Cd on the Ga site complexed with Ca on the Ga site in wurtzite GaN (charge +1, spin 3/2, about C1 symmetry, nucleus: Ga with 4 N at 1.92 to 1.96 Å, 1.96 Å from the atom with the most spin, the higher in isotropic coupling's size of 2 such) was studied in PBEsol on HSE06 geometries (remark: a state with opposed spins is lower; the ground state is unsure), where its CQ(⁶⁹Ga) equals 13.5 MHz and its net spin within the atom's Voronoi cell equals -0.001 electrons.